First-principles data

Formula, Symmetry, Functional, Remark, LiNbO₃–NaNbO₃ mixing energy (C2/c endmembers as reference) [meV per atom]
Na₃LiNb₄O₁₂ (sodium lithium niobium oxide), "C2, No. 5", MACE-MPA-0+D3(BJ) (machine-learned potential), doubtful: the cell and its end members may not have kept one structure, -3.431
NaLi3Nb4O12, C2, SCAN, doubtful: it includes the strain energy of another functional's geometry, -13.20